We ran r2SCAN meta-GGA on monoclinic HfTa₅N₃ in Cm and found that its B0 is 283 GPa.